Calculated properties

We ran r²SCAN on ordered Mg0.5Cd0.5Sc4Zr [I4/mmm, tetragonal] (+0.8% biaxial strain parallel to (110)) and found that its V/N is 24.0 A^3/atom. We ran WC on Sn1 Zr1 [Cmcm, orthorhombic] (remark: doubtful) and found that its average Fermi velocity is 3.475 10⁵ m/s. We ran HSE06 on C1 Ge4 [R3m, rhombohedral] and found that its mean density of states in a window of roughly ±0.2 eV centred on EF is 0.061 states/eV per atom. When Pd1 V5 [Cmmm, orthorhombic] (-0.75% uniaxial strain parallel to [001]) is calculated with r²SCAN, the V/N is 13.4 A^3/atom. We ran SG4 on Al3PAs2 [I-4m2] (+2% biaxial strain in the (001) plane, other dimensions held) and found that its E(ε) − E(0) is 9.048 meV per atom and its mean in-plane normal stress in the tension-positive convention is 3.237 GPa. When Au4 Ba2 In1 Mg1 Zn4 [C2/m, monoclinic] is calculated with HSE06, the mean density of states in a window of roughly ±0.4 eV centred on EF is 0.369 states/eV per atom. When Nb5 Sn1 [Cmmm, orthorhombic] is calculated with r²SCAN, the electrical resistivity at 300 K is 51.1 μΩ·cm. When B1 Mg2 N3 Zn1 [P63/mmc, hexagonal] is calculated with PBEsol, the compression modulus is 117 GPa. We ran rVV10 on Pt1 S4 Se2 Sn3 Te2 [P1, triclinic] and found that its enthalpy of formation is -0.35 eV atom⁻¹. When HfTaNi2Ge4 [P4mm] is calculated with PET-OMat-S (machine-learned potential), the C44 is 87.57 GPa, the Poisson's ratio (Voigt–Reuss–Hill average) is 0.299, the longitudinal sound velocity vl (polycrystalline) is 4.763 km s⁻¹, the isotropic aggregate VS is 2.551 km s⁻¹ and the elastic-constant Debye temperature TD is 340.4 K. When InGa4AsP4 [R3m] is calculated with r²SCAN (remark: without LO-TO splitting), the highest optical phonon frequency at Γ is 385 cm⁻¹. We ran HSE06 on Co1 Cu3 [Pmmm, orthorhombic] and found that its V/N is 12.1 A^3/atom. We ran PBEsol on ordered Cs0.25K0.75HO [P1, triclinic] and found that its electron band mass is 0.42 m₀. We ran PBEsol on Hf2 Rh1 Ti3 [R-3m, rhombohedral] and found that its compression modulus is 142 GPa. We ran HSE06+D3 on alpha-CO [P213, cubic] (remark: doubtful: two programs disagree under rVV10) and found that its V/N is 22.0 A^3/atom. We ran PBEsol on ordered Sc0.25In0.5Ga0.25N [P3m1, trigonal] (remark: without LO-TO splitting) and found that its highest optical phonon frequency at Γ is 668 cm⁻¹. When W5NbAl2 [P-4m2] is calculated with optB88-vdW, the mean density of states in a window of roughly ±0.2 eV centred on EF is 0.310 states/eV per atom. When LiSb3O4Cl2 [Amm2] is calculated with PBEsol, the isotropic aggregate VS is 2.278 km s⁻¹ and the elastic-constant Debye temperature TD is 299.4 K. We ran TM on Ge1 V1 [P213, cubic] (fixed RuGe cell) and found that its mean density of states in a window of roughly ±0.2 eV centred on EF is 0.514 states/eV per atom. We ran HSE06 on Cd2 P2 Ra1 [P-3m1, trigonal] (remark: without LO-TO splitting) and found that its highest optical phonon frequency at Γ is 260 cm⁻¹. We ran HSE06 on Zn2SnGeN4 [I-4] and found that its electron band mass is 0.16 m₀. When Ni1 Pt1 Ru2 [Cmmm, orthorhombic] is calculated with PBEsol, the mean density of states in a window of roughly ±0.2 eV centred on EF is 1.473 states/eV per atom, the average Fermi velocity is 3.588 10⁵ m/s, the arithmetic mean of the Voigt and Reuss shear moduli is 153.4 GPa, the VRH-averaged elastic modulus E is 393.4 GPa, the free-carrier plasma energy averaged over all directions is 7.535 eV and the product of resistivity and electron mean free path, averaged over directions is 4.187 10⁻¹⁶ Ω m². When As1 Cu1 Na2 [Cmcm, orthorhombic] (+2% uniaxial strain parallel to [001]) is calculated with PBEsol, the E(ε) − E(0) is 1.214 meV per atom and the uniaxial stress (tension positive) is 0.924 GPa. When Ba4 O3 [P-43m, cubic] (+2.4% biaxial strain parallel to (111)) is calculated with PBEsol, the minimum optical phonon frequency ω_min at the Γ point (imaginary modes negative) is 76.41 cm⁻¹.